According to r2SCAN+SOC, ZnScInS3 (Cmcm) has a r2SCAN gap with the coupling of 1.59 eV.
At the r2SCAN+SOC level, C30H18O6 (P-1) shows a r2SCAN gap with the coupling of 2.31 eV.